Calculated properties

With r2SCAN ΔSCF on r2SCAN+rVV10 geometries, we obtain for a C atom (bonded to 3 H and O; one of 3 alike) of intact adsorbed Si(nPr)(OMe)3 on dried amorphous SiO2, with strained, exposed Si and 1.4 free OH per nm² (coverage 0.69 per nm²) (remark: not checked against measurements; one small patch, and a learned potential made the glass; the surface is metastable, as it has a lower form) a core-level C 1s binding-energy shift (relative to C bonded to 3 H and O in gaseous Si(nPr)(OMe)3) of 0.56 eV, an initial-state part of the C 1s shift (relative to C bonded to 3 H and O in gaseous Si(nPr)(OMe)3) of 1.32 eV and a final-state (screening) part of the C 1s shift (relative to C bonded to 3 H and O in gaseous Si(nPr)(OMe)3) of -0.76 eV.